Computed values

## alpha-alumina, Ge–Mg defect pair (GeAl–MgAl), charge -1, spin 1/2, about C3 symmetry, nucleus: O with 2 Al at 1.83 to 1.84 Å, 1 Ge at 2.02 Å and 1 Mg at 2.11 Å, 2.02 Å from the atom with the most spin, mean of 3 alike
HSE06 results
remark: this charge is never the stable one
¹⁷O hyperfine coupling (Axx + Ayy + Azz)/3: -55.4 MHz
¹⁷O anisotropic hfi parameter (A∥ − a)/2: -9.80 MHz
electric quadrupole interaction constant eQV_zz/h of O-17: 3.37 MHz
quadrupole asymmetry parameter: 0.62
net spin within the atom's Voronoi cell: 0.058 electrons
s contribution to the site's PAW-sphere spin magnetisation: 0.006 electrons

## monoclinic hafnium oxide (P21/c), In–In defect pair (InHf–InHf), charge -1, spin 1/2, about C1 symmetry, nucleus: O with 2 Hf at 2.01 to 2.04 Å and 1 In at 2.22 Å, 2.74 Å from the atom with the most spin
r2SCAN on HSE06 geometries results
remark: this charge is never the stable one; in a test radical the isotropic part was over 25% off the all-electron value
¹⁷O hyperfine coupling (Axx + Ayy + Azz)/3: -9.54 MHz
¹⁷O anisotropic hfi parameter (A∥ − a)/2: -10.8 MHz

## m-zirconia, Cr on the Zr site (CrZr), charge -1, spin 3/2, about C1 symmetry, nucleus: O with 1 Cr at 2.05 Å and 2 Zr at 2.06 to 2.14 Å, 2.05 Å from the atom with the most spin
r2SCAN on HSE06 geometries results
remark: in a test radical the isotropic part was over 25% off the all-electron value
¹⁷O hyperfine coupling (Axx + Ayy + Azz)/3: 1.60 MHz
¹⁷O anisotropic hfi parameter (A∥ − a)/2: 1.12 MHz

## ZnO (zinc oxide), Pd on the Zn site (PdZn), charge +2, spin 1, about C3v symmetry, nucleus: O with 1 Pd at 2.01 Å and 3 Zn at 2.05 Å, 2.01 Å from the atom with the most spin
PBEsol on HSE06 geometries results
¹⁷O hyperfine coupling (Axx + Ayy + Azz)/3: -1.71 MHz
¹⁷O anisotropic hfi parameter (A∥ − a)/2: 1.65 MHz
electric quadrupole interaction constant eQV_zz/h of O-17: -4.97 MHz
net spin within the atom's Voronoi cell: 0.018 electrons

## orthorhombic Si2N2O (disilicon dinitride oxide) (Cmc21), F–P defect pair (FO–PSi), charge +1, spin 1/2, about C1 symmetry, nucleus: O with 2 Si at 1.61 to 1.63 Å, 4.11 Å from the atom with the most spin
r2SCAN on HSE06 geometries results
remark: in a test radical the isotropic part was over 25% off the all-electron value
¹⁷O hyperfine coupling (Axx + Ayy + Azz)/3: -4.52 MHz
¹⁷O anisotropic hfi parameter (A∥ − a)/2: -1.15 MHz

## HfZrO4 (HZO) (Pc), S on the O site (SO), polar orthorhombic phase, Hf and Zr in alternate (001) planes, charge -1, spin 1/2, on the O site with 1 Hf and 2 Zr at a mean 2.11 Å, about C1 symmetry, nucleus: O with 2 Zr at 2.01 to 2.28 Å and 1 Hf at 2.07 Å, 2.28 Å from the atom with the most spin
HSE06 results
¹⁷O hyperfine coupling (Axx + Ayy + Azz)/3: -4.69 MHz
¹⁷O anisotropic hfi parameter (A∥ − a)/2: -2.24 MHz
electric quadrupole interaction constant eQV_zz/h of O-17: 2.23 MHz
quadrupole asymmetry parameter: 0.30
net spin within the atom's Voronoi cell: 0.049 electrons
spin-up minus spin-down p occupation in the atom's PAW sphere: 0.003 electrons

## cassiterite (tin dioxide), Al–N defect pair (AlSn–NO), charge -1, spin 1/2, about C2v symmetry, nucleus: O with 3 Sn at 2.05 to 2.07 Å, 3.22 Å from the atom with the most spin, mean of 2 alike
HSE06 results
¹⁷O hyperfine coupling (Axx + Ayy + Azz)/3: 2.62 MHz
¹⁷O anisotropic hfi parameter (A∥ − a)/2: 0.32 MHz
electric quadrupole interaction constant eQV_zz/h of O-17: 6.34 MHz
quadrupole asymmetry parameter: 0.22
net spin within the atom's Voronoi cell: -0.003 electrons
spin-up minus spin-down p occupation in the atom's PAW sphere: -0.002 electrons

## hafnon (hafnium silicate), Al–H defect pair (Al_Si–H_i), charge -1, spin 1/2, about C1 symmetry, nucleus: O with 1 Al at 1.75 Å, 1 H at 1.90 Å and 2 Hf at 2.04 to 2.20 Å, 1.9 Å from the atom with the most spin
r2SCAN on HSE06 geometries results
remark: this charge is never the stable one; in a test radical the isotropic part was over 25% off the all-electron value
¹⁷O hyperfine coupling (Axx + Ayy + Azz)/3: -67.5 MHz
¹⁷O anisotropic hfi parameter (A∥ − a)/2: -21.0 MHz

## beta-Ga2O3 (C2/m), Be on Ga's site next to S on O's site, charge 0, spin 1/2, on the Ga site with 4 O at a mean 1.84 Å and the O site with 3 Ga at a mean 1.91 Å, about Cs symmetry, nucleus: O with 1 Be at 1.61 Å and 2 Ga at 1.84 to 1.93 Å, 2.81 Å from the atom with the most spin, mean of 2 alike
DD-PBE0 on HSE06 geometries results
remark: this charge is never the stable one
¹⁷O hyperfine coupling (Axx + Ayy + Azz)/3: -10.8 MHz
¹⁷O anisotropic hfi parameter (A∥ − a)/2: -7.85 MHz
electric quadrupole interaction constant eQV_zz/h of O-17: 5.33 MHz
net spin within the atom's Voronoi cell: 0.045 electrons

## MgO (Fm-3m), B on Mg's site next to Ti on Mg's site, charge -1, spin 1, about Cs symmetry, nucleus: O with 5 Mg at 1.96 to 2.06 Å, 4.79 Å from the atom with the most spin
PBEsol on HSE06 geometries results
¹⁷O hyperfine coupling (Axx + Ayy + Azz)/3: -25.5 MHz
¹⁷O anisotropic hfi parameter (A∥ − a)/2: -3.44 MHz
electric quadrupole interaction constant eQV_zz/h of O-17: 1.19 MHz
net spin within the atom's Voronoi cell: 0.052 electrons

## tetragonal SrTiO3 (I4/mcm), F on O's site next to Mg on Ti's site, charge 0, spin 1/2, on the O site with 4 Sr and 2 Ti at a mean 2.49 Å, about C1 symmetry, nucleus: O with 2 Ti at 1.92 to 2.07 Å and 2 Sr at 2.62 to 2.72 Å, 2.57 Å from the atom with the most spin
r2SCAN on HSE06 geometries results
remark: this charge is never the stable one; some of the distortion may be the host's own; in a test radical the isotropic part was over 25% off the all-electron value
¹⁷O hyperfine coupling (Axx + Ayy + Azz)/3: -24.1 MHz
¹⁷O anisotropic hfi parameter (A∥ − a)/2: -25.4 MHz

## rutile titanium dioxide, Y on the Ti site (YTi), charge 0, spin 1/2, about C1 symmetry, nucleus: O with 3 Ti at 1.93 to 2.04 Å, 2.73 Å from the atom with the most spin
HSE06 results
¹⁷O hyperfine coupling (Axx + Ayy + Azz)/3: -6.52 MHz
¹⁷O anisotropic hfi parameter (A∥ − a)/2: -5.41 MHz
electric quadrupole interaction constant eQV_zz/h of O-17: 1.81 MHz
quadrupole asymmetry parameter: 0.81
net spin within the atom's Voronoi cell: 0.030 electrons
s contribution to the site's PAW-sphere spin magnetisation: 0.001 electrons

## tetragonal germanium dioxide, oxygen divacancy (VO–VO), charge +1, spin 1/2, about C2h symmetry, nucleus: O with 3 Ge at 1.87 to 1.88 Å, 4.36 Å from the atom with the most spin, mean of 4 alike
HSE06 results
¹⁷O hyperfine coupling (Axx + Ayy + Azz)/3: -5.03 MHz
¹⁷O anisotropic hfi parameter (A∥ − a)/2: -0.75 MHz
electric quadrupole interaction constant eQV_zz/h of O-17: 7.92 MHz
quadrupole asymmetry parameter: 0.07
net spin within the atom's Voronoi cell: 0.004 electrons
s contribution to the site's PAW-sphere spin magnetisation: 0.001 electrons

## alpha-quartz silica (P3221), Al–Li defect pair (Al_Si–Li_i), charge -1, spin 1/2, about C1 symmetry, nucleus: O with 2 Si at 1.66 to 1.73 Å and 1 Li at 1.83 Å, 1.73 Å from the atom with the most spin
HSE06 results
remark: this charge is never the stable one
¹⁷O hyperfine coupling (Axx + Ayy + Azz)/3: -158 MHz
¹⁷O anisotropic hfi parameter (A∥ − a)/2: -29.8 MHz
net spin within the atom's Voronoi cell: 0.177 electrons
s contribution to the site's PAW-sphere spin magnetisation: 0.017 electrons
spin-up minus spin-down p occupation in the atom's PAW sphere: 0.127 electrons